Simulation summary

crystal & symmetry & functional & calculated energy gap [eV] \\
\hline
ZnGa$_{2}$P$_{4}$H$_{4}$ & I-4 & HSE06 & 3.02 \\
Ca$_{9}$Y$_{2}$O$_{12}$ (calcium yttrium oxide) & Cmcm & HSE06 & 5.22 \\
In$_{2}$GaAlAs$_{4}$ (indium gallium aluminum arsenide) & Pc & HSE06 & 1.20 \\
Mg$_{3}$WN$_{4}$ (magnesium tungsten nitride) & P2/c & HSE06 & 2.51 \\
Rb$_{2}$CdO$_{2}$ (rubidium cadmium oxide) & P2$_{1}$/c & HSE06 & 1.69 \\
Cu$_{2}$Al$_{4}$S$_{7}$ (copper aluminum sulfide) & C2 & HSE06 & 3.19 \\
Hf16Zr8Ge7RuO64 & P-42m & r2SCAN & 1.86 \\
NaBe$_{2}$AlO$_{4}$ (sodium beryllium aluminum oxide) & R-3m & HSE06 & 7.52 \\
FeIrO$_{4}$ (iron iridium oxide) & Cmmm & r2SCAN & 0.00 \\
KNaBi2Se4 & P2/m & HSE06 & 1.70 \\
Bi$_{8}$Al$_{2}$CrSi$_{9}$O$_{36}$ & Pm & G0W0 with spin-orbit coupling & 4.03 \\
Li$_{3}$Ag$_{14}$IBr$_{18}$ & Cm & DD-RSH-CAM with spin-orbit coupling & 3.07 \\
NaAgAl$_{2}$(CO$_{3}$)$_{2}$(OH)$_{4}$ & C2/m & HSE06 & 5.09 \\
Sr$_{2}$AlSbO$_{6}$ & Fm-3m & r²SCAN+rVV10 & 3.23 \\
Na8Bi7SbO24 & R3 & HSE06 & 2.85 \\
Be$_{2}$CO$_{4}$ & R-3 & r2SCAN & 8.00 \\